Calculated properties

According to HSE06 hybrid DFT, the Sn–Mg complex (Sn_C–Mg_C) in C (carbon) (space group Fd-3m, no. 227) (charge -1, spin 1/2, about C1 symmetry, nucleus: C with 4 C at 1.45 to 1.65 Å and 1 Mg at 1.84 Å, 3.07 Å from the atom with the most spin) has an isotropic ¹³C hyperfine coupling a of -16.4 MHz, an axial ¹³C hyperfine coupling b (A∥ = a + 2b) of 1.62 MHz, a net spin on the atom (in its Voronoi cell) of 0.010 electrons, a net s spin on the atom (in its PAW sphere) of -0.002 electrons and a net p spin on the atom (in its PAW sphere) of -0.005 electrons.
According to HSE06 hybrid DFT, Ga on Si's site next to Ga on Si's site in 4H-SiC (space group P63mc) (4H polytype, charge -1, spin 1/2, on the hexagonal site of Si and the hexagonal site of Si, about Cs symmetry, nucleus: C with 4 Si at 1.88 to 1.89 Å, 6.15 Å from the atom with the most spin, mean of 2 alike) has an isotropic ¹³C hyperfine coupling a of 4.72 MHz, an axial ¹³C hyperfine coupling b (A∥ = a + 2b) of 2.45 MHz, a net spin on the atom (in its Voronoi cell) of 0.022 electrons, a net s spin on the atom (in its PAW sphere) of 0.001 electrons and a net p spin on the atom (in its PAW sphere) of 0.013 electrons.